Calculated properties

HISS predicts that interstitial Ru in monoclinic HfO2 [P21/c] (net spin 1 μB at charge +1 and 0 μB at charge 0) (remark: such values missed their lab check) has an emission linewidth at 0 K for electron capture by the +1 charge state of 0.50 eV.
DD-r²SCAN predicts that a substitutional vanadium impurity at the Si site in β-Si3N4 [P6_3/m] (net magnetization 0 μB (q = +1), 1 μB (q = 0)) (remark: such values missed their lab check) has an emission linewidth at 0 K for electron capture by the +1 charge state of 0.66 eV.
DD-r²SCAN gives a substitutional Ta impurity at the Si site in 4H-SiC (at the k site of Si, total magnetic moment 0 μ_B for q = +1 and 1 μ_B for q = 0) (remark: such values missed their lab check) an emission linewidth at 0 K for electron capture by the +1 charge state of 0.30 eV and an emission FWHM at 0 K for hole capture in charge state 0 of 0.34 eV.
DD-r²SCAN gives a substitutional Hg impurity at the Si site in quartz (SiO2) [P3_221] (N↑ − N↓ equivalent to 1 μB at q = -1 and 0 μB at q = -2, higher-lying local minimum at q = -2) (remark: such values missed their lab check) an emission linewidth at 0 K for electron capture by the -1 charge state of 0.61 eV and an emission FWHM at 0 K for hole capture in charge state -2 of 0.53 eV.
HISS gives a substitutional Cu atom in diamond (C) (net magnetization 2 μB (q = +1), 3 μB (q = 0)) (remark: the spin is unsure; such values missed their lab check) an emission linewidth at 0 K for electron capture by the +1 charge state of 0.21 eV and an emission FWHM at 0 K for hole capture in charge state 0 of 0.21 eV.
DD-r²SCAN predicts that C on O's site in β-Ga2O3 [C2/m] (on the O site with 3 Ga neighbours at a mean 1.91 Å, net spin 1 μB at charge +3 and 0 μB at charge +2, in a metastable form at charge +3) (remark: it has rearranged away from the named sites; one charge is never the lowest (negative U); the host also self-traps holes; such values missed their lab check) has an emission FWHM at 0 K for hole capture in charge state +2 of 0.56 eV.
DD-r²SCAN gives a substitutional Hf impurity at the Ga site in zinc blende GaAs (net magnetization 0 μB (q = +1), 1 μB (q = 0)) (remark: such values missed their lab check) an emission FWHM at 0 K for hole capture in charge state 0 of 0.10 eV.
DD-r²SCAN predicts that H in an interstitial position in monoclinic ZrO2 (N↑ − N↓ equivalent to 1 μB at q = 0 and 0 μB at q = -1, higher-lying local minimum at q = -1) (remark: one charge is never the lowest (negative U); a lower electronic state was found; the host also self-traps holes; such values missed their lab check) has an emission FWHM at 0 K for hole capture in charge state -1 of 0.49 eV.
HISS predicts that a defect pair of a substitutional B impurity at the Ga site and a vacant Ga site in wurtzite GaN [P6_3mc] (net magnetization 1 μB (q = -2), 0 μB (q = -3)) (remark: such values missed their lab check) has an emission FWHM at 0 K for hole capture in charge state -3 of 0.48 eV.
DD-r²SCAN gives Rh in an interstitial position in α-Al2O3 [R-3c] (net magnetization 1 μB (q = +2), 2 μB (q = +1)) (remark: such values missed their lab check) an emission linewidth at 0 K for electron capture by the +2 charge state of 0.91 eV and an emission FWHM at 0 K for hole capture in charge state +1 of 0.77 eV.
HSE06 gives a substitutional Ir impurity at the Ga site in ZnGaInO4 [P2/m] (ordered-cation model, N↑ − N↓ equivalent to 1 μB at q = +3 and 0 μB at q = +2) (remark: such values missed their lab check) an emission linewidth at 0 K for electron capture by the +3 charge state of 0.46 eV.
DD-r²SCAN predicts that Hg on Al's site in wurtzite AlN [P63mc] (net spin 1 μB at charge 0 and 0 μB at charge -1) (remark: such values missed their lab check) has an emission linewidth at 0 K for electron capture by the 0 charge state of 0.44 eV and an emission FWHM at 0 K for hole capture in charge state -1 of 0.42 eV.
r2SCAN gives a defect pair of a substitutional Sn atom and H in an interstitial position in diamond-cubic Ge (net magnetization 1 μB (q = 0), 0 μB (q = -1)) (remark: one charge is never the lowest (negative U); such values missed their lab check) an emission linewidth at 0 K for electron capture by the 0 charge state of 0.08 eV.
DD-r²SCAN gives a substitutional Hg impurity at the Si site in zinc blende Si0.5Ge0.5 (ordered alloy, total magnetic moment 2 μB for q = 0 and 1 μB for q = -1) (remark: the spin is unsure; such values missed their lab check) an emission linewidth at 0 K for electron capture by the 0 charge state of 0.07 eV and an emission FWHM at 0 K for hole capture in charge state -1 of 0.06 eV.
HISS predicts that a substitutional Sc atom in diamond cubic Si (N↑ − N↓ equivalent to 0 μB at q = +1 and 1 μB at q = 0, higher-lying local minimum at q = 0) (remark: it has rearranged away from the named sites; such values missed their lab check) has an emission linewidth at 0 K for electron capture by the +1 charge state of 0.12 eV and an emission FWHM at 0 K for hole capture in charge state 0 of 0.11 eV.